Formula  Space group  Case  experimental value  Functional  Remark  Result
Cd4Te3Se  P-43m  -  -  DFT (PBE)  -  bulk modulus 38 GPa
Ti3Ni3Cd2Si  Amm2  -  -  DFT (PBEsol)  doubtful: the cell and its end members may not have kept one structure  mixing energy relative to TiNiCd and TiNiSi in the P-62m structure -26.32 meV atom⁻¹
NbW2Mo2  #69  (0 1 0)-oriented surface, slab thickness = 4.5 Å  -  DFT (PBE)  doubtful: it includes the strain energy of another functional's geometry  surface energy 2.76 J/m^2
BaCdPF  #129  (1 0 0)-oriented surface, slab thickness = 6.6 Å  -  HSE06 hybrid DFT  -  ionization energy 4.07 eV
Al4P2AsSb  #160  (11-20)-oriented surface, slab thickness = 10.1 Å  -  DFT (PBE)  -  ionization energy 4.98 eV
GST-124  #160  Pb(Sb) defect (site 2 of 2), 1/8 substitution  -  DFT-LDA  doubtful: it includes the strain energy of another functional's geometry  substitution energy E_sub -0.44 eV
L12 FePd3  -  -  -  EAM (force field)  -  cell volume per atom 14.0 Å³/atom
Si2CGe  #115  C(Ge)^{0} defect, supercell of 32 atoms  -  r2SCAN+D3(BJ)-ATM+SOC  -  DOS near EF (about ±0.4 eV) 0.141 states/eV per atom
magnesium germanium nitride  #166  C(N) defect, 1/14 substitution  -  DFT (PBEsol)  -  unit-cell edge length a 2.987 Å; c lattice constant 14.88 Å; average nearest-neighbor distance at the 6-coordinate dopant site 2.146 Å; relative change in volume per atom 1.271 %
B2 cobalt monoaluminide  -  (1 1 0)-oriented surface, slab thickness = 8.0 Å  -  DFT (PBEsol)  -  surface energy 2.44 J/m^2
SrCu4As2  #166  S(As) defect, 1/8 substitution  -  DFT (PBE)  -  substitution energy E_sub -0.18 eV
rock-salt hafnium(III) nitride  #225  -  -  WC  -  DOS near EF (about ±0.4 eV) 0.307 states/eV per atom
MoSTe  -  Sb(Te) defect in a sheet, 1/12 substitution  -  DFT-LDA  doubtful  work function Φ 5.78 eV
W3MoS5TeSe2  #6  -  -  LDA (VWN)  -  calculated band gap Eg 0.79 eV
LaPt5  #191  -  -  DFT (PBE)  -  ΔEf -0.74 eV per atom
MoSeTe  P63mc  Cr substituting for Mo, 12.5% Cr  -  rev-vdW-DF2  doubtful  calculated largest spacing between adjacent energy levels near the Fermi level 0.591 eV; calculated energy of the lowest unoccupied state relative to the highest occupied state 0.591 eV
PdGa2Al2Ge  R3m  (11-20) surface, 8.6 Å film  -  DFT-LDA  -  calculated band gap Eg 0.00 eV
Mg3Zn5O8  #156  Ga(Zn) defect (site 5 of 5), 1/15 substitution  -  DFT (PBE)  doubtful: it includes the strain energy of another functional's geometry  substitution energy E_sub 0.26 eV
zirconium(IV) oxide  #12  (1 0 0)-oriented surface, slab thickness = 12.6 Å  ZrO2 (monoclinic, P21/c): mean surface energy = 3.4 J/m² (surface enthalpy, anhydrous surface, averaged over facets, calorimetry on nanoparticles)  revPBE  doubtful: it includes the strain energy of another functional's geometry  surface energy 0.73 J/m^2
NbMoN2  #187  (11-20)-oriented surface, slab thickness = 4.3 Å  -  DFT (PBE)  -  work function Φ 3.53 eV
Cd4HgS5  R3m  (11-20) surface, 8.4 Å film  -  DFT-LDA  -  calculated lowest direct band-gap energy E_dir 1.287 eV
Y2Sc2InN5  C2/m  neutral Y-on-Sc antisite, 30-atom cell  -  HSE06+D3(BJ)  -  calculated largest spacing between adjacent energy levels near the Fermi level 1.748 eV; calculated energy of the lowest unoccupied state relative to the highest occupied state 1.748 eV
MoNbTe4  #187  Te(Mo)^{0} defect, supercell of 24 atoms  -  rev-vdW-DF2  doubtful  DOS near EF (about ±0.4 eV) 0.700 states/eV per atom
Ag3SnP7  #11  -  -  DFT (PBEsol)  -  shortest interatomic distance 2.187 Å
Fe2CoNi  #123  (1 1 0)-oriented surface, slab thickness = 6.2 Å  -  DFT (PBE)  -  DOS near EF (about ±0.2 eV) 0.924 states/eV per atom; spin polarization near EF -55.04 %; maximum atom-resolved spin moment 2.928 Bohr magnetons
Si4GeC3  #35  Sb(Ge) defect, biaxially strained by -3% in the ordered crystal's own (110) plane, 1 out of 4  -  DFT (PBE)  doubtful  substitution energy E_sub 1.60 eV
PtPd  -  (100)-oriented slab, parent-cubic {111} orientation, thickness of about 9 Å, with replacement of the outermost palladium by gold  -  PW91  -  work function Φ 5.61 eV
Cu2Cd5  #194  V(Cu)^{0} defect (12-fold site), supercell of 28 atoms  -  DFT (PBE)  -  DOS near EF (about ±0.4 eV) 0.278 states/eV per atom
Co2PtNi9  #164  -  -  PET-OMat-S (machine-learned potential)  -  ΔEf -0.01 eV per atom
RuPd2NiGe2  #115  (0 0 1)-oriented surface, slab thickness = 12.8 Å  -  DFT (PBEsol)  -  mean nearest-neighbour distance 2.468 Å; separation of the film's two opposite outermost atomic planes 10.70 Å; shortest interatomic distance 2.427 Å
Li2PdH4  #139  (1 0 1)-oriented surface, slab thickness = 3.7 Å  -  SCAN  doubtful: it includes the strain energy of another functional's geometry  surface energy 0.26 J/m^2
MgCuP  Pnma  (100) surface, 6.5 Å film  -  DFT-LDA  -  work function Φ 2.64 eV